First-principles data

We ran GW (G0W0 from r2SCAN) on spinel CoRh2O4 and found that its theoretical band gap is 1.9 eV. We ran r2SCAN on Y3Mg3Ag2Zn (P-62m) and found that its theoretical band gap is 0.0 eV. We ran HSE06 on CHCl3 (Pnma) and found that its theoretical band gap is 6.2 eV. We ran HSE06 on NaTlCa2Br6 (R3) and found that its theoretical band gap is 4.8 eV.